We ran PBEsol on KSnAs (space group R3m, #160) (remark: doubtful) and found that its average ε<sub>∞</sub> is 10.63 and its polarization-averaged long-wavelength refractive index is 3.260.